{"formula": "NbSiC₂", "sg": "P6₃mc, no. 186", "xc": "DFT-r2SCAN", "formation energy [eV per atom]": -0.07}
{"formula": "YAlO3", "sg": "R3m", "xc": "DFT (LDA)", "remark": "doubtful: it includes the strain energy of another functional's geometry", "formation energy [eV per atom]": -2.99, "experimental value": "YAlO3 (perovskite, Pnma): formation enthalpy = -1813.4 kJ/mol (298 K)"}
{"formula": "GaNiPdCu", "sg": "F-43m, no. 216", "xc": "PET-OMat-S (machine-learned potential)", "formation energy [eV per atom]": -0.32}
{"formula": "cubic antiperovskite ZnNi₃N", "xc": "DFT-PBE", "formation energy [eV per atom]": -0.15}
{"formula": "Mg₃S₂Se", "sg": "I-4m2, no. 119", "xc": "DFT-PBE", "formation energy [eV per atom]": -1.31}
{"formula": "AlGa₆P₃As₄", "sg": "R3m, no. 160", "xc": "SevenNet-l3i5 (machine-learned potential)", "formation energy [eV per atom]": -0.39}
{"formula": "TaNbP2", "sg": "Cm", "xc": "rev-vdW-DF2", "remark": "doubtful: it includes the strain energy of another functional's geometry", "formation energy [eV per atom]": -1.00}
{"formula": "CoFeB", "sg": "Amm2, no. 38", "xc": "DFT-PBE", "formation energy [eV per atom]": -0.28}
{"formula": "V₂NbTaO₁₀", "sg": "Pm, no. 6", "xc": "DFT-r2SCAN", "formation energy [eV per atom]": -2.70}
{"formula": "B2AsSb", "sg": "R3m", "xc": "DFT (LDA)", "remark": "doubtful: it includes the strain energy of another functional's geometry", "formation energy [eV per atom]": 0.24}
{"formula": "HgKNaTe₂", "sg": "P-4m2, no. 115", "xc": "PET-MAD-S 1.6 (machine-learned potential)", "formation energy [eV per atom]": -0.59}
{"formula": "PbHgSe2", "sg": "P3m1", "xc": "DFT-PBE", "formation energy [eV per atom]": -0.28}